DFT results

formula & symmetry & case & theory & remark & result \\
\hline
Ga2Ca2O5 & Ima2 & - & rSCAN & doubtful & hole conductivity effective mass (directional harmonic mean) 1.037 mₑ \\
Li3Ge & Fm-3m & - & MACE-MPA-0 (machine-learned potential) & - & formation energy -0.33 eV/atom \\
Zn6Ca2SiGe & Amm2 & - & LDA & - & formation energy -0.34 eV/atom \\
VNa3Te4 & R3m & 1.5 GPa & BEEF-vdW & - & cell volume per atom 29.5 Å³/atom \\
Ga2Ni3IrMn2 & P-4m2 & - & LDA & - & net spin moment 0.92 Bohr magnetons per atom \\
NaYBaSe3 & Cmcm & - & PBEsol & - & formation energy -1.69 eV/atom \\
Zn6AgRuSr2 & C2/m & - & PET-MAD-S 1.6 (machine-learned potential) & without LO-TO splitting & highest phonon wavenumber at q = 0 (without LO–TO splitting) 302 cm-1 \\
Ni12PtFeCo4 & P-1 & uniaxial [100] strain of -2% & HSE06 & - & net spin moment 1.15 Bohr magnetons per atom \\
VWNb2S8 & Cmmm & - & PBEsol & - & cell volume per atom 18.6 Å³/atom \\
SnAg2Te3 & Cmc21 & - & PET-MAD-S 1.6 (machine-learned potential) & without LO-TO splitting & highest phonon wavenumber at q = 0 (without LO–TO splitting) 187 cm-1 \\
TiZr3S8 & R-3m & 2 GPa & PET-MAD-S 1.6+D3(BJ) (machine-learned potential) & - & cell volume per atom 21.2 Å³/atom \\
GaIn2As3 & C2/m & 4 GPa & PBEsol & - & lattice constant a 5.674 Å; cell length b 5.436 Å; lattice parameter c 15.82 Å; crystal density 7.134 g/cm³; ⟨d_NN⟩ 2.628 Å; shortest center-to-vertex distance in the In coordination polyhedron 2.718 Å \\
AlGa4InN6 & P3 & - & GFN1-xTB (tight binding) & - & cell volume per atom 13.4 Å³/atom \\
Al2Pd5U & I4/mmm & - & r2SCAN & - & cell volume per atom 16.1 Å³/atom \\
CuAg & R-3m & uniaxial [0001] strain of +0.75% & MEAM (force field) & - & cell volume per atom 14.7 Å³/atom \\
SrCuMnGe2 & I-4m2 & +1% uniaxial strain along [001] & HSE06 & doubtful & E_strain 0.626 meV per atom; uniaxial tensile stress (negative in compression) 0.867 GPa \\